First-principles data

MgCd$_2$SeTe$_2$ (P3m1), (11-20) slab, t$_{film}$ = 9.1 Å by LDA -> electron affinity 4.22 eV